When the reaction B-O-H* + InMe3 → B-O-InMe2* + CH4 (next cycle's ligand exchange; following O-H* + BCl3 → O-BCl2* + HCl and then O-BCl2* + H2O → O-BCl(OH)* + HCl and then O-BCl(OH)* + H2O → O-B(OH)2* + HCl; the grafted B is bonded to one O of the surface) on α-cristobalite SiO$_{2}$(101) slab with 4.9 single Si–OH groups per square nanometer of surface (A$_{cell}$ = 1.63 nm²) is calculated with transition-state theory on r2SCAN+rVV10 (remark: this method missed its lab check on barriers), the decadic logarithm of the unimolecular rate constant (s⁻¹) for reaction of the adsorbed complex at 300 °C is 7.8 and the decadic logarithm of the unimolecular rate constant (s⁻¹) for reaction of the adsorbed complex at 400 °C is 8.5.